At the DFT (PBEsol) level, Al₃Cu₂NiScY₂ (Amm2, no. 38) shows an intrinsic resistivity at 300 K of 38.3 μΩ cm.

At the r2SCAN meta-GGA level, HfTiZnCu (P4mm) (on the lattice of HfTiAuCu) shows an intrinsic resistivity at 300 K of 23.0 μΩ cm.

According to DFT (PBEsol), SnLaMg (I4/mmm, no. 139) has an intrinsic resistivity at 300 K of 63.0 μΩ cm.

When Zr (P63/mmc) is measured, the resistivity is 42.4 μΩ cm (hcp). According to DFT (PBEsol), α-Zr (P63/mmc) has an intrinsic resistivity at 300 K of 50.2 μΩ cm.

At the DFT (PBEsol) level, IrV (Cmcm, no. 63) (remark: doubtful) shows an intrinsic resistivity at 300 K of 73.5 μΩ cm.

According to DFT (PBEsol), ordered Nb₀.₅Ta₀.₅Al₃ (P4/mmm, no. 123) (remark: doubtful) has an intrinsic resistivity at 300 K of 25.6 μΩ cm.

At the DFT (PBEsol) level, Pt2ZnAl (P4/mmm) shows an intrinsic resistivity at 300 K of 5.5 μΩ cm.

At the r2SCAN meta-GGA level, WNbB₂ (Amm2, no. 38) shows an intrinsic resistivity at 300 K of 13.4 μΩ cm.

According to DFT (PBEsol), ordered Zr₀.₅Hf₀.₅Ru (Fm3̄m, no. 225) has an intrinsic resistivity at 300 K of 6.7 μΩ cm.

At the DFT (PBEsol) level, AlAg (Pmmn) shows an intrinsic resistivity at 300 K of 6.5 μΩ cm.

At the r2SCAN meta-GGA level, MoTa₂Ti (F4̄3m, no. 216) shows an intrinsic resistivity at 300 K of 28.7 μΩ cm.

At the r2SCAN meta-GGA level, Al₂Cu₂NiRhTa₂ (P4̄m2, no. 115) (fixed Hf₂RhNiCu₂Al₂ cell) shows an intrinsic resistivity at 300 K of 56.7 μΩ cm.

At the DFT (PBEsol) level, Ti3C2 (R-3c) shows an intrinsic resistivity at 300 K of 50.8 μΩ cm.

According to r2SCAN meta-GGA, HfRuRhIn (F-43m) (remark: doubtful) has an intrinsic resistivity at 300 K of 10.6 μΩ cm.

At the DFT (PBEsol) level, CuTaGe (P4/nmm, no. 129) shows an intrinsic resistivity at 300 K of 36.6 μΩ cm.

According to r2SCAN meta-GGA, Lu2Rh3Ge (R-3m) has an intrinsic resistivity at 300 K of 30.0 μΩ cm.

At the r2SCAN meta-GGA level, Ta2NbW5 (Pmm2) shows an intrinsic resistivity at 300 K of 44.0 μΩ cm.

According to DFT (PBEsol), Ru₂LiB₂ (P4/mbm, no. 127) has an intrinsic resistivity at 300 K of 38.1 μΩ cm.

At the DFT (PBEsol) level, Pd₃PtSr₂ (R3̄m, no. 166) shows an intrinsic resistivity at 300 K of 22.0 μΩ cm.

At the DFT (PBEsol) level, ordered Ta₂Ge₀.₅Si₀.₅N (P6̄m2, no. 187) shows an intrinsic resistivity at 300 K of 34.0 μΩ cm.

At the DFT (PBEsol) level, AlGa₂CuLa (I4̄m2, no. 119) (fixed LaAgGa₂Al cell) shows an intrinsic resistivity at 300 K of 24.5 μΩ cm.

According to r2SCAN meta-GGA, BaCuInSn2 (Imm2) (on the lattice of BaPtInSn2) has an intrinsic resistivity at 300 K of 28.4 μΩ cm.

According to r2SCAN meta-GGA, PtIr2 (P-3m1) has an intrinsic resistivity at 300 K of 7.9 μΩ cm.

According to DFT (PBEsol), LaPt2PdSi2 (P-3m1) has an intrinsic resistivity at 300 K of 17.6 μΩ cm.

According to DFT (PBEsol), Nb₃Zr₃N₄ (R32, no. 155) has an intrinsic resistivity at 300 K of 105.2 μΩ cm.

According to DFT (PBEsol), Zr₂Hf₂C (P3̄m1, no. 164) has an intrinsic resistivity at 300 K of 50.7 μΩ cm.

According to r2SCAN meta-GGA, Ta3MoW4 (P4/mmm) has an intrinsic resistivity at 300 K of 4.9 μΩ cm.

At the r2SCAN meta-GGA level, Al₃NiPtZnZr₃ (P6̄, no. 174) (remark: doubtful) shows an intrinsic resistivity at 300 K of 186.5 μΩ cm.

Experimentally, unstrained Cu (Fm-3m) has a resistivity of 1.67 μΩ cm (pure copper). At the DFT (PBEsol) level, Cu (+2% strain applied along the [110] axis) shows an intrinsic resistivity at 300 K of 1.7 μΩ cm.

At the DFT (PBEsol) level, LuAgSn (P63mc) (on the lattice of ScAgSn) shows an intrinsic resistivity at 300 K of 18.9 μΩ cm.

According to DFT (PBEsol), Mg₃La (P6₃/mmc, no. 194) has an intrinsic resistivity at 300 K of 115.8 μΩ cm.

According to r2SCAN meta-GGA, ZrAgAl2 (P4/mmm) has an intrinsic resistivity at 300 K of 13.4 μΩ cm.